Simulation summary

[r2SCAN] orthorhombic ordered Zr0.5Ti0.5O2 (Pmmm), +2% uniaxial strain along [001]: longest Zr bond length in the first coordination shell = 2.118 Å, mean lateral strain ε_lat = -0.249 %
[PBEsol] Pb2ZrTiO6 (Pmm2), -0.75% uniaxial strain along [100]: longest Zr bond length in the first coordination shell = 2.339 Å, mean lateral strain ε_lat = 0.319 %
[PBE] Zr3NbTi4Si8 (Pmm2), +1.6% biaxial strain in the (001) plane: longest Zr bond length in the first coordination shell = 3.097 Å, εzz (z normal to the (001) plane) = -2.078 %
[PBEsol] monoclinic Pb3ZrTi2O9 (Cm), +1% biaxial strain in the (001) plane: longest Zr bond length in the first coordination shell = 2.312 Å, εzz (z normal to the (001) plane) = -0.541 %
[PBEsol] ZrTiSiGe (Pm), +0.75% biaxial strain in the (001) plane: longest Zr bond length in the first coordination shell = 2.906 Å, εzz (z normal to the (001) plane) = -0.660 %
[PBE] Zr4CN3 (Cmmm), -2% uniaxial strain along [001]: longest Zr bond length in the first coordination shell = 2.341 Å, mean lateral strain ε_lat = 0.499 %
[PBE+D3(BJ)] monoclinic ZrTi2SnS8 (C2/m), -1.5% uniaxial strain along [100]: longest Zr bond length in the first coordination shell = 2.566 Å, mean lateral strain ε_lat = 0.195 %
[PBE] orthorhombic PbZrO3 (Amm2): longest Zr bond length in the first coordination shell = 2.241 Å
[r²SCAN+D3(BJ)] monoclinic ZrCl4 (P2/c), at 4 GPa: longest Zr bond length in the first coordination shell = 2.632 Å, (V − V0)/V0 = -14.92 %
[PBEsol] CaZrMn2Co2 (Imm2), +2% biaxial strain in the (001) plane: longest Zr bond length in the first coordination shell = 3.108 Å, εzz (z normal to the (001) plane) = -2.058 %
[PBE] orthorhombic Pb2ZrSnO6 (Pmm2), -0.5% biaxial strain in the (001) plane: longest Zr bond length in the first coordination shell = 2.290 Å, εzz (z normal to the (001) plane) = 0.566 %
[PBEsol] orthorhombic HfZrNi2Al2 (Amm2), -2% biaxial strain in the (001) plane: longest Zr bond length in the first coordination shell = 2.983 Å, εzz (z normal to the (001) plane) = 1.703 %